DFT results

Q: What does SG4 give for the (001) face of NbNiSi in Pnma (14.0 Å film) (remark: doubtful: it includes the strain energy of another functional's geometry)?
A: The γ_surf is 3.14 J/m².

Q: What does DFT-HSE06 give for the (101) face of Sr2Ag in I4/mcm (13.2 Å film) (remark: doubtful: it includes the strain energy of another functional's geometry)?
A: The γ_surf is 0.41 J/m².

Q: What does PET-OMat-S (machine-learned potential) give for the (100) face of Fe4Pd4Ni5 in I4/m (9.4 Å film)?
A: The γ_surf is 1.90 J/m².

Task: estimate the DFT-r2SCAN result for the (11-20) face of Al4N2PAs in P3m1 (7.0 Å film).
Answer: γ_surf 0.35 J/m²

Task: estimate the HSE12s result for the (11-20) face of Zr4SnPN2 in P-6m2 (5.0 Å film) (remark: doubtful: it includes the strain energy of another functional's geometry).
Answer: γ_surf 1.72 J/m²

Task: estimate the DFT-HSE06 result for the (11-20) face of Ti2Cr2C3N in R-3m (4.4 Å film) (remark: doubtful: it includes the strain energy of another functional's geometry).
Answer: γ_surf 2.96 J/m²

Q: What does vdW-DF2 give for the (11-20) surface of Rh2Co4Pt in R3m (6.5 Å film) (remark: doubtful: it includes the strain energy of another functional's geometry)?
A: The γ_surf is 1.49 J/m².

Task: estimate the DFT-HSE06 result for the (110) surface of Cs3BAs2 in C2/c (6.7 Å film).
Answer: γ_surf 0.16 J/m²

Task: estimate the r2SCAN+SOC result for the (11-20) face of KIrS2 in R3m (5.5 Å film) (remark: doubtful: it includes the strain energy of another functional's geometry).
Answer: γ_surf 0.93 J/m²

Q: What does DFT-PBEsol give for the (10-11) face of Pd2CuSn4 in R-3m (7.4 Å film)?
A: The γ_surf is 0.79 J/m².

Task: estimate the r2SCAN+SOC result for the (110) surface of Pd4CuAl3 in P4/mmm (4.3 Å film) (remark: doubtful: it includes the strain energy of another functional's geometry).
Answer: γ_surf 1.44 J/m²

Q: What does DFT-r2SCAN give for the (11-20) face of potassium chromium disulfide in P-3m1 (7.2 Å film)?
A: The γ_surf is 0.65 J/m².

Task: estimate the DFT-PBEsol result for the (100) face of Sr2TaO4 in I4/mmm (4.0 Å film).
Answer: γ_surf 0.84 J/m²

Q: What does SevenNet-l3i5 (machine-learned potential) give for the (010) face of WMo4Ge10 in Fmmm (8.2 Å film)?
A: The γ_surf is 0.85 J/m².

Q: What does PET-OMat-S (machine-learned potential) give for the (101) face of Sc2PdCu2 in P4/mbm (12.3 Å film)?
A: The γ_surf is 1.25 J/m².

Q: What does DFT-PBEsol give for the (110) face of Ti6Ni2N in C2/m (11.4 Å film)?
A: The γ_surf is 2.46 J/m².